DFT results

[r2SCAN+D4] AcCl3 (space group P63/m, no. 176): lowest zone-center optical phonon frequency (negative if imaginary) = 65.96 cm^-1, average ε∞ = 3.263, polarization-averaged long-wavelength refractive index = 1.806, extraordinary minus ordinary refractive index = 0.062
[DFT (PBE)] α-AlNaO2, +0.5% uniaxial deformation along [1-100] (remark: without LO-TO splitting): highest optical phonon frequency at Γ = 649 cm^-1